DFT results

monoclinic HfO2 [P2_1/c], nearest-neighbor Sc_Hf–H_i pair, charge state +1, total spin 1/2, approximate point group C1 | r2SCAN on HSE06 geometries | integrated spin density summed over all H sites 0.00 electrons | integrated spin density summed over all Hf sites -0.04 electrons | integrated spin density summed over all O sites 1.05 electrons | integrated spin density summed over all Sc sites -0.01 electrons
amorphous multicomponent oxide with In, Ga and Zn cations in a mole ratio of 2:1:3, Zn atom (bonded to 4 O; 3.72 Å from the defect) (the higher in coupling of 2 such) at an O vacancy (charge +2; the missing O was bonded to 2 In and 2 Zn; nearest metals In at 2.3 Å, In at 2.6 Å, Zn at 2.7 Å, Zn at 3.0 Å and Zn at 3.1 Å) | LAK on r2SCAN geometries (remark: such values missed their lab check; a learned potential made the glass) | ⁶⁷Zn quadrupole coupling C_Q (eQV_zz/h) 28.9 MHz
NiSi2 [Fm-3m], randomly placed Al atoms on Si sites, 2.9 per 100 lattice sites, or 4% of the Si sites | r2SCAN on PBEsol geometries | approximate Ni share of the projected DOS at the Fermi level 66 % | approximate Si share of the projected DOS at the Fermi level 34 % | approximate Al share of the projected DOS at the Fermi level 1 %
reaction [Sc(SO4)(H2O)5]⁺ + H2O = [Sc(SO4)(OH)(H2O)5] + H⁺ in water, ligand, in any protonation state: sulfate | LC-ωPBE-D3(BJ)/SMD//B3LYP-D4 with no outer waters and a literature proton hydration energy (remark: the same calculation in ωB97M-V/SMD missed its lab check; the method's mean absolute error on like measurements is 4.1 log units) | acid dissociation exponent at 25 °C 8.6